DFT results

evGW0 run on orthorhombic barium disilicide finished: calculated band gap = 1.51 eV; vs measured: band gap 1.3 eV (orthorhombic BaSi2 type, 300 K, indirect)
DFT (r2SCAN) run on MgPt (P4/mmm) finished: calculated band gap = 0.00 eV